NaGaGeO4 (I-4), Cd dopant on a Ga site, 1 in every 5 substituted; HSE06 (remark: doubtful: it includes the strain energy of another functional's geometry); substitution energy E_sub 5.3 eV
AuAg2In (I4/mmm), Mg dopant on an Ag site, 1 in every 18 substituted; PET-OMat-S (machine-learned potential); substitution energy E_sub -0.7 eV
MoPt2 (Cmcm), Pb dopant on a Mo site, 1 in every 12 substituted; r2SCAN; substitution energy E_sub 2.3 eV
Ba2Au4Sn3Sb (C222), K dopant on a Ba site, 1 in every 6 substituted; PET-MAD-S 1.6 (machine-learned potential); substitution energy E_sub 1.7 eV
H6AlO4I (C2/c), Sn dopant on an Al site, 1 in every 4 substituted; PBEsol; substitution energy E_sub 5.5 eV
zircon-type ZrSiO4, Ge dopant on a Si site, 1 in every 6 substituted; HSE06; substitution energy E_sub 3.9 eV
BaRh3B2 (P6/mmm), Ni substituting for Rh, 1 in 18; MACE-MPA-0 (machine-learned potential); substitution energy E_sub 0.7 eV
K3CrO8 (I-42m), Ba dopant on a K site (12-fold site), 1 in every 6 substituted; PBEsol; substitution energy E_sub -1.3 eV
MgCdSTe (I2_12_12_1), As dopant on a S site, 1 in every 8 substituted; PBEsol; substitution energy E_sub 2.5 eV
Ba3SrAs (R-3m), La dopant on a Ba site, 1 in every 21 substituted; MS0 (remark: doubtful: it includes the strain energy of another functional's geometry); substitution energy E_sub 0.3 eV
Cs2KMoF6 (Fm-3m), Ra dopant on a Cs site, 1 in every 6 substituted; r2SCAN+D3(BJ)-ATM; substitution energy E_sub 0.9 eV
Hf2MnCo3 (P6_3/mmc), Nb dopant on a Hf site, 1 in every 12 substituted; SOGGA (remark: not the ground state; doubtful: it includes the strain energy of another functional's geometry); substitution energy E_sub 0.7 eV
LaAuIn5 (P4/mmm), Pb substituting for In (12-fold site), 1 in 20; HSE06 (remark: doubtful: it includes the strain energy of another functional's geometry); substitution energy E_sub 0.1 eV
AlB2-type VB2, Ni dopant on a vanadium site, 1 in every 8 substituted; r2SCAN; substitution energy E_sub 3.0 eV
Ag2HgSnS2Se2 (C2), Te substituting for Se, 1 in 8; r2SCAN+rVV10 (remark: doubtful: it includes the strain energy of another functional's geometry); substitution energy E_sub 0.3 eV
Cs2PbCrCl6 (I4/m), Bi dopant on a Pb site, 1 in every 4 substituted; MS-PBEl (remark: doubtful: it includes the strain energy of another functional's geometry); substitution energy E_sub 1.4 eV
enargite-type Cu3PSe4, Ga dopant on a Cu site (site 1 of 2), 1 in every 12 substituted; LDA (remark: doubtful: it includes the strain energy of another functional's geometry); substitution energy E_sub 0.2 eV
Ru5Rh2Al7 (P2/m), Sn dopant on an Al site (site 3 of 4), 1 in every 14 substituted; HSE06; substitution energy E_sub 1.1 eV
La5Pb3C (P63/mcm), N substituting for C, 1 in 4; MACE-MPA-0 (machine-learned potential); substitution energy E_sub -2.6 eV
B2 IrAl (Pm-3m), Zn dopant on an Ir site, 1 in every 16 substituted; HSE06 (remark: doubtful: it includes the strain energy of another functional's geometry); substitution energy E_sub 2.4 eV
V3B2 (P4/mbm), Co dopant on a vanadium site (12-fold site), 1 in every 18 substituted; r2SCAN; substitution energy E_sub 0.6 eV
In7P5As2 (I-4m2), Pb dopant on an In site (site 2 of 4), 1 in every 14 substituted; r2SCAN (remark: doubtful); substitution energy E_sub 1.4 eV
K2H2FeOF5 (C2/c), Cs dopant on a K site, 1 in every 8 substituted; r2SCAN+rVV10; substitution energy E_sub 0.1 eV
LiZr3 (I4/mmm), W dopant on a Li site, 1 in every 8 substituted; HSE06; substitution energy E_sub 0.1 eV